K3Ac2ScS6 in C2/m was studied in r2SCAN+SOC, where its spin-orbit-induced spin splitting in the valence band equals 0.00 meV, its valence-band spin-splitting strength αv equals 0.00 eV Å, its conduction-band spin splitting equals 0.00 meV and its conduction band spin splitting parameter αc equals 0.00 eV Å. C11H10BrN3O in P-1 was studied in DFT-HSE06, where its theoretical E_gap equals 4.34 eV. Within DFT-r2SCAN, Cs2ZnZr2F12·6H2O in P21/c is found to have a Zn NQCC (absolute value) of 3.91 MHz, a highest pure quadrupole resonance frequency of zinc of 1.04 MHz, a principal component of the electric field gradient at the zirconium site of 5.63 ×10²¹ V/m², an asymmetry parameter η of the Zr EFG tensor of 1, a Zr NQCC (absolute value) of 24.0 MHz and a highest pure quadrupole resonance frequency of zirconium of 6.34 MHz. Ba2CoTeO6 in Fm-3m was studied in r2SCAN+U, where its electron density-of-states effective mass equals 0.31 m₀, its effective density of states at the conduction band edge at room temperature equals 4.4e+18 cm^-3, its gap to the next-higher conduction band in the same spin channel equals 1.13 eV, its hole effective mass equals 4.0 m₀, its m*_DOS,h equals 3.8 m₀ and its Nv at room temperature equals 1.9e+20 cm^-3.